Computed values

r²SCAN ΔSCF on r²SCAN+rVV10 geometries gives a Si atom (in Cl3Si; bonded to 3 Cl, and to Ru of the surface) of the adsorbed product of the step SiCl4 → SiCl3* + Cl* on pristine Ru(0001) (areal coverage of 0.99 per square nanometer) (remark: not checked against measurements; the product may have lower forms) an EB(Si 2p3/2) + Φ(adsorbate-free surface) − EB(Si 2p3/2 of Si bonded to 4 Cl in gas-phase SiCl₄) of -3.77 eV, an initial-state Si 2p3/2 binding energy shift (vs. Si bound to 4 Cl in gaseous SiCl₄, work function of the adsorbate-free surface added) of -0.90 eV and a final-state (FS) term of the Si 2p3/2 CLS (ref. Si bound to 4 Cl in SiCl₄ gas, adsorbate-free surface WF added) of -2.87 eV.